* interstitial O2 in a-InGaZnO with In:Ga:Zn = 2:3:1, at a site beside a void where it rests at charge 0 as a triplet O2 molecule, with O bonded to In at 2.56 Å, and O bonded to no metal: r2SCAN meta-GGA (remark: a learned potential made the glass; not checked against measurements, and a related check on crystals missed; one site in one model) effective electron–electron correlation energy U -0.20 eV
* substitutional N at the O site in a-InGaZnO with In:Ga:Zn = 5:1:6, at an O site originally bonded to Ga at 1.84 Å, In at 2.06 Å, In at 2.16 Å: r2SCAN meta-GGA (remark: a learned potential made the glass; not checked against measurements, and a related check on crystals missed; a single hole may be bound too weakly; one site in one model) effective electron–electron correlation energy U 0.64 eV